* orthorhombic MgHfNiPd (Cmm2, orthorhombic): SevenNet-l3i5 (machine-learned potential) bulk modulus 84 GPa
* orthorhombic AuC<sub>2</sub>N<sub>3</sub> (Cmcm, orthorhombic), (001) plane strained biaxially by -2.4%: rVV10 calculated smallest direct gap 1.934 eV
* HfMo2O8 (P-3m1), -2.4% biaxial strain in the (0001) plane: DD-RSH-CAM calculated smallest direct gap 6.597 eV
* rhombohedral C<sub>5</sub>Ge<sub>2</sub>Si<sub>3</sub> (R3m, rhombohedral): DFT (PBEsol) volume 10.9 Å³ per atom
* CdGa2SiAs4 (I-42m): LAK (remark: doubtful: it includes the strain energy of another functional's geometry) energy of formation -0.32 eV per atom
* rhombohedral Ga<sub>4</sub>AlN<sub>2</sub>Sb<sub>3</sub> (R3m, rhombohedral): HISS calculated band gap 0.00 eV
* tetragonal LuPt<sub>2</sub>Si<sub>2</sub> (I4/mmm, tetragonal): DFT (PBEsol) density of states within about 0.2 eV of the Fermi level 0.577 states/eV per atom
* MgS (P63mc): DFT (PBEsol) lowest optical phonon at the zone centre (negative if imaginary) 43.43 cm⁻¹, mean lattice thermal conductivity at 300 K 21.43 W/(m K), lattice thermal conductivity across the c axis at 300 K 23.54 W/(m K), lattice thermal conductivity along the c axis at 300 K 17.21 W/(m K), mean lattice thermal conductivity at 300 K with a single isotope of each element 22.29 W/(m K)
* Sr3CuAg2As3 (R32), -2% biaxial strain in the (10-10) plane: HSE06 hybrid DFT volume 23.9 Å³ per atom
* rhombohedral Ca<sub>2</sub>SSe (R-3m, rhombohedral), uniaxial ε_[0001] = +1.5%, ε<sub>⊥</sub> = 0: PBEsol+SOC calculated band gap 1.92 eV
* rhombohedral Ag<sub>2</sub>CaPbCl<sub>6</sub> (R3, rhombohedral): vdW-DF3-opt1 energy of formation -1.39 eV per atom
* hexagonal Zr<sub>6</sub>PtBiSb (P-6, hexagonal): rev-vdW-DF2 density of states within about 0.4 eV of the Fermi level 0.777 states/eV per atom
* hexagonal TiAs (P6<sub>3</sub>/mmc, hexagonal), at p = 5 GPa: DFT (PBEsol) resistivity at 300 K 28.3 μΩ cm
* tetragonal Sc<sub>3</sub>RuAg<sub>2</sub> (P4/mmm, tetragonal): r2SCAN meta-GGA resistivity from phonons at 300 K (in the basal plane) 17.34 μΩ cm, resistivity from phonons at 300 K (along c) 11.63 μΩ cm, electron-phonon coupling constant λ 0.296, electrons' mean free path at 300 K 8.181 nm
* thortveitite-type In<sub>2</sub>Si<sub>2</sub>O<sub>7</sub>, -1.6% [010] uniaxial strain: r2SCAN meta-GGA static permittivity 8.7
* Al5P2As2Sb (I-4m2): DFT (PBEsol) (remark: doubtful) mean electronic relative permittivity 9.624, mean lattice thermal conductivity at 300 K 28.48 W/(m K), lattice thermal conductivity across the c axis at 300 K 34.50 W/(m K), mean lattice thermal conductivity at 300 K with a single isotope of each element 28.72 W/(m K), long-wavelength refractive index (mean over directions) 3.102